{"compound": "Pd(001) on Sc2Si2O7(111) (thortveitite structure)", "method": "r2SCAN+rVV10", "interfacial spacing d [Å]": 1.99}